When the reactant complex of the gas-phase oxygen transfer RhCl(CO)2 + N2O → RhOCl(CO)2 + N2 (multiplicity: singlet) is calculated with r2SCAN-D4//ωB97X-D3(BJ) (remark: not checked against measurements), the 298 K enthalpy referenced to the isolated reactants is -64.8 kJ mol⁻¹.